With DFT-LDA, we obtain for monoclinic VPt2Se4Te2 [C2/m, no. 12] a net spin moment of 0.2 μ_B/atom.
With DFT-LDA, we obtain for trigonal TiYAl2O6 [P-3m1, no. 164] (shear strain of +6.75% between the [1-100] and [0001] directions) a net spin moment of 0.1 μ_B/atom.
With DFT (PBEsol), we obtain for LiVSe2 [R-3m] (at 4 GPa) a net spin moment of 0.5 μ_B/atom.
Calculations on orthorhombic KRb3Ni2O4 [Amm2, no. 38] (+1.2% (001) biaxial strain) with HSE06 hybrid DFT yield a net spin moment of 0.4 μ_B/atom.